Simulation summary

| compound | system | theory | remark | ΔE‡ relative to the adsorbed reactants [eV] | energy of the transition state with respect to the infinitely separated reactants [eV] | energy barrier for the back reaction from the adsorbed product complex [eV] | effective activation energy Ea,eff (largest rise from any state to any subsequent state, desorption included) [eV] |
|---|---|---|---|---|---|---|---|
| amorphous SiO2 surface bearing 1.4 free OH groups per square nanometer | etch step (*O)Si(OH)3 + H2O(g) → *OH + Si(OH)4(g) (H2O breaking the last Si-O back bond; once the site has reacted with 2 H2O), initial d(Si-O) = 1.61, 1.63, 1.63, 1.63 Å at the reacting Si, 1.63 Å bond broken, cell area 1.45 nm² | rev-vdW-DF2//r2SCAN+rVV10 | r2SCAN+rVV10 missed its lab check on barriers; one patch of a glass that a learned potential made; one site of one small amorphous model; the reference surface relaxed to a lower form; the surface is metastable, as it has a lower form | 1.51 | 0.83 | 1.02 | 1.57 |